When Ti2VSi6 [C222] is calculated with r2SCAN, the lattice parameter a is 4.636 Å, the b-axis length is 8.078 Å, the unit-cell edge length c is 6.468 Å, the mass density is 4.321 g cm⁻³, the avg. NN distance rNN is 2.518 Å and the minimum interatomic distance is 2.507 Å. We ran PBEsol+DMFT on a thin (0001)-oriented layer of Co3Ti (about 8 Å thick, with Mn for the outermost Ti) and found that its largest long-lived d-shell local moment in the paramagnetic state is 3.004 Bohr magnetons and its largest equal-time local magnetic moment of any d shell is 3.336 Bohr magnetons. We ran r2SCAN on a V_Sc[0] center (next to 1 As, 3 Bi and 2 P) in ordered Sc2P0.5As0.5Bi [P2/m] (32-atom cell) and found that its mean radial shift ⟨Δr⟩ of the defect's first neighbours (negative if inward) is -0.039 Å and its largest host-atom relaxation distance is 0.250 Å. When Pt substituting for Pd (site 2 of 3) in NbPd5 [C2/m] (3.33% Pt) is calculated with r2SCAN+SOC, the density of states within about 0.4 eV of the Fermi energy is 0.740 states/eV per atom.